Simulation summary

Within DFT (r2SCAN), Hf2FeNiBi2 in I-42d is found to have an electron density-of-states effective mass of 1.3 m_e, a CB effective density of states at room temperature of 3.9e+19 per cm³, an energy offset of the second conduction band from the first of 0.00 eV, a hole effective mass mp* of 1.9 m_e, a valence-band density-of-states effective mass of 6.9 m_e and a Nv at room temperature of 4.6e+20 per cm³.
Within r2SCAN+U, nickel titanate (NiTiO₃) in P1, triclinic is found to have an electron density-of-states effective mass of 8.0 m_e, a CB effective density of states at room temperature of 5.7e+20 per cm³, an energy distance to the next-lowest conduction band with the same spin orientation of 0.01 eV, an exchange splitting between the conduction band minima of the two spin channels of 0.05 eV, a hole effective mass mp* of 9.0 m_e and a valence-band density-of-states effective mass of 4.4 m_e.
samarium phosphate (SmPO₄) in P6₄22, hexagonal was studied in DFT (r2SCAN), where its electron density-of-states effective mass equals 0.75 m_e, its CB effective density of states at room temperature equals 1.6e+19 per cm³, its energy offset of the second conduction band from the first equals 0.61 eV, its hole effective mass mp* equals 3.8 m_e, its valence-band density-of-states effective mass equals 3.9 m_e and its Nv at room temperature equals 1.9e+20 per cm³.
Within DFT (r2SCAN), aluminum tantalate (AlTaO₄) in I4₁/a, tetragonal is found to have an electron density-of-states effective mass of 4.6 m_e, a CB effective density of states at room temperature of 2.5e+20 per cm³, an energy offset of the second conduction band from the first of 0.00 eV, a hole effective mass mp* of 3.4 m_e, a valence-band density-of-states effective mass of 5.5 m_e and a Nv at room temperature of 3.2e+20 per cm³.
Within r2SCAN+rVV10, AcHTe in P-6m2, hexagonal is found to have an electron density-of-states effective mass of 0.29 m_e, a CB effective density of states at room temperature of 4e+18 per cm³, an energy offset of the second conduction band from the first of 1.96 eV, a hole effective mass mp* of 1.2 m_e, a valence-band density-of-states effective mass of 4.5 m_e and a Nv at room temperature of 2.4e+20 per cm³.
Within r2SCAN+U, Ni₂ZnK₃F₉ in P4/mmm, tetragonal is found to have an electron density-of-states effective mass of 7.7 m_e, a CB effective density of states at room temperature of 5.4e+20 per cm³, an energy distance to the next-lowest conduction band with the same spin orientation of 0.00 eV, a hole effective mass mp* of 1.2 m_e, a valence-band density-of-states effective mass of 2.0 m_e and a Nv at room temperature of 7.1e+19 per cm³.
VKBrCl₆ in C2, monoclinic was studied in r2SCAN+rVV10, where its electron density-of-states effective mass equals 8.3 m_e, its CB effective density of states at room temperature equals 6e+20 per cm³, its energy distance to the next-lowest conduction band with the same spin orientation equals 0.10 eV, its exchange splitting between the conduction band minima of the two spin channels equals 0.73 eV, its hole effective mass mp* equals 14 m_e and its valence-band density-of-states effective mass equals 5.5 m_e.
Within r2SCAN+U, Fe-cordierite (Al₄Fe₂Si₅O₁₈) is found to have an electron density-of-states effective mass of 6.9 m_e, a CB effective density of states at room temperature of 4.5e+20 per cm³, an energy distance to the next-lowest conduction band with the same spin orientation of 0.00 eV, a valence-band density-of-states effective mass of 30 m_e, a Nv at room temperature of 4e+21 per cm³ and an energy offset ΔE to the next same-spin valence band of 0.00 eV.